DFT results

optB88-vdW//rev-vdW-DF2 run on H₂O adsorbed at the Si-terminated (011) face of MnP-structured RhSi, with axes b < a < c (remark: the same calculation in rev-vdW-DF2 missed its lab check) finished: adsorption energy (negative if bound) = -0.63 eV
RPA+rSE@PBEsol//r²SCAN+rVV10 run on ZnEt2 adsorbed on bare anatase TiO2(101), intact molecule, surface coverage 0.52 nm^-2 (remark: not checked against measurements; probably bound too strongly, as single excitations are large) finished: adsorption energy (negative if bound) = -1.32 eV